Computed values

| Compound | Space group | lab value | Functional | Result |
|---|---|---|---|---|
| Mg3IrAl3Ge2 | P-62m | - | DFT (r2SCAN) | states at Fermi level with spin-orbit coupling 0.41 per eV per atom |
| CsTa2(P3O10)(PO4)2 | P-1 | - | DFT (r2SCAN) | electron mass (along a) 0.72 m_e |
| Sr2MgSn | Fm-3m | - | DFT (r2SCAN) | elastic constant (C11) 43.8 GPa; elastic constant (C12) 20.7 GPa; elastic constant (C44) 28.8 GPa |
| NaLiHg2F6 | R-3 | - | DFT (r2SCAN) | electrons per atom (filled shells, Hg 5d) 9.9; band centre from the valence band top (filled shells, Hg 5d) -3.45 eV; electrons per atom (filled shells, F 2p) 5.7; band centre from the valence band top (filled shells, F 2p) -1.65 eV |
| SrPuCl6 | R-3 | - | r²SCAN+U | energy above hull 15 meV/atom; density 3.62 g/cm³ |
| TiCrP | Pnma | - | DFT (r2SCAN) | field gradient Vzz (Ti) -1.72 ×10²¹ V/m²; field gradient's asymmetry (Ti) 0.36; quadrupole coupling size (Ti) 10.3 MHz; highest NQR line (Ti) 2.18 MHz; field gradient Vzz (Cr) 2.13 ×10²¹ V/m²; field gradient's asymmetry (Cr) 0.25 |
| Na3AcBi2Se6 | C2/m | - | r²SCAN+rVV10 | electrons per atom (filled shells, Bi 6s) 2.0; band centre from the valence band top (filled shells, Bi 6s) -9.68 eV; electrons per atom (filled shells, Bi 6p) 2.2; electrons per atom (filled shells, Ac 6d) 1.8; electrons per atom (filled shells, Ac 5f) 0.5; band centre from the valence band top (filled shells, Ac 5f) -2.74 eV |
| hexagonal Ni2In | - | - | DFT (r2SCAN) | electrons per atom (filled shells, Ni 3d) 8.9; band centre from the Fermi level (filled shells, Ni 3d) -1.49 eV; electrons per atom (filled shells, In 5s) 1.2; band centre from the Fermi level (filled shells, In 5s) -6.35 eV; electrons per atom (filled shells, In 5p) 2.5; band centre from the Fermi level (filled shells, In 5p) -3.61 eV |
| YSc2Te | Cmcm | - | r²SCAN+rVV10 | field gradient Vzz (Te) -7.81 ×10²¹ V/m²; field gradient's asymmetry (Te) 0.22 |
| RuW2Se4 | P-1 | - | DFT (r2SCAN) | calculated band gap 0.63 eV |
| NaNdGa4S8 | Fddd | - | DFT (r2SCAN) | electron mass (along b) 0.60 m_e; electron mass (along a) 0.61 m_e; electron mass (along c) 1.1 m_e |
| RbMnBr3 | P63/mmc | ordered moment 3.6 μB (CsNiCl3 type, for Mn, extrapolated to 0 K, neutron diffraction) | r²SCAN+U+rVV10 | largest spin moment within a sphere 4.53 μB; best other order less best altermagnet -0.5 meV per magnetic atom |